Calculated properties

## CrFeCoSn [F-43m]
MGGAC results
remark: doubtful: the cells may be in different spin or electronic states, so their differences needn't come from the stated change
magnetic moment: 1.40 μB per atom

## Zn4Co3Rh [P4/mmm], at the lattice parameters of RhPt3Zn4
PBEsol+SOC results
magnetic moment: 0.32 μB per atom